Q: What does DFT-HSE06 give for orthorhombic AuCs₂Sb [Cmcm] (remark: doubtful: it includes the strain energy of another functional's geometry)?
A: The formation energy per atom is -0.56 eV per atom.

Q: What does r²SCAN+rVV10 give for tetragonal CuPb₂O₂Cl₂ [I4/mmm]?
A: The formation energy per atom is -1.22 eV per atom.

Q: What does r²SCAN+D4 give for C6H8Br4Hg2N2 [P-1]?
A: The formation energy per atom is -0.28 eV per atom.

Task: estimate the r²SCAN+rVV10 result for tetragonal Al₃RhRu₂ [P4/mmm] (remark: doubtful: it includes the strain energy of another functional's geometry).
Answer: formation energy per atom -0.88 eV per atom